DFT-PBEsol run on ZrSi5C6 [#146], on the lattice of TiSi5C6 finished: calculated band gap Eg = 0.85 eV
hybrid DFT (HSE06) run on HfZr2WN4 [#10] finished: calculated band gap Eg = 0.00 eV